DFT results

HSE12+SOC run on AlInPSb (space group P2_1/m, monoclinic), (0 0 1) surface plane, 9.7 Å film finished: density of states within about 0.2 eV of the Fermi level = 0.311 states/eV per atom
LDA run on BaGa3Ir2 (space group Cmcm, orthorhombic), substitutional indium on the gallium site (In_Ga) (6-fold site), 1 in 12 (remark: doubtful: it includes the strain energy of another functional's geometry) finished: substitution energy = 0.80 eV